Simulation summary

Task: estimate the r²SCAN result for an O atom (bonded to 3 In and 1 Zn; 3.20 Å from the defect) at an O vacancy holding one H (charge +1; as H on metal; the missing O was bonded to 3 In and 1 Zn; nearest metals Zn at 2.1 Å, In at 2.1 Å, In at 2.6 Å, In at 3.1 Å and In at 3.2 Å) in amorphous In-Zn-O with In:Zn = 1:2 (remark: such values missed their lab check; a learned potential made the glass).
Answer: ¹⁷O NMR quadrupolar coupling parameter C_Q -1.52 MHz and electric field gradient asymmetry parameter 0.73

Task: estimate the PBE0-D3(BJ) result for the gas-phase reaction GaCl2(OMe) → GaHCl2 + HCHO (remark: not checked against measurements).
Answer: ΔH(298 K) of reaction 132.3 kJ/mol and entropy of reaction at 298 K and 1 bar 146 J/(mol K)

Q: What does r²SCAN+rVV10//rev-vdW-DF2 give for the surface step AlH2(acac)* → AlH2* + acac* on the Cu(111) surface (acac: acetylacetonate) (remark: the same calculation in rev-vdW-DF2 missed its lab check; only an estimate, as no saddle converged; further bonds break past the saddle)?
A: The forward barrier Ea,fwd, referenced to the adsorbed reactant is 1.93 eV and the transition-state energy relative to the gas-phase reactant is 0.03 eV.

Q: What does r²SCAN + a Boltzmann size-effect model give for L12 Al3Zr (Pm-3m) ((111) top surface, current in that plane and perpendicular to [10-1], single crystal with fully diffuse surfaces) (remark: not checked against measurements; its bulk resistivity comes from a calculation that missed its lab check)?
A: The line resistivity at 295 K (5 nm CD, aspect ratio 1) is 28.9 uOhm cm, the line resistivity at 295 K (10 nm CD, aspect ratio 1) is 19.1 uOhm cm and the line resistivity at 295 K (20 nm CD, aspect ratio 1) is 14.2 uOhm cm.